Task: estimate the DFT (r2SCAN) result for an O atom (bonded to 2 In and 1 Ga; 2.64 Å from the defect) at interstitial H (charge +1; as a hydroxyl; nearest metals Ga at 2.3 Å, Ga at 2.6 Å, In at 2.8 Å, In at 3.1 Å and In at 3.1 Å) in amorphous phase of InGaZnO₄ (3 K/ps quench) (remark: such values missed their lab check; a learned potential made the glass).
Answer: oxygen-17 quadrupolar coupling C_Q 5.68 MHz and quadrupole asymmetry parameter η 0.29